First-principles data

| Formula | Symmetry | System | Functional | Result |
|---|---|---|---|---|
| Cu3Sn | P6_3/mmc | Y atom occupying a Sn lattice site, 1 out of 6 | HSE12s | DOS near E_F (about ±0.4 eV) 0.237 states/eV per atom |
| Ba2ScAsO6 | Fm-3m | S atom occupying an O lattice site, 1 out of 24 | r2SCAN | substitution energy E_sub 4.44 eV |